DFT results

Mo3TlTe3 (P63/m); HSEsol; calculated Eg: 0.00 eV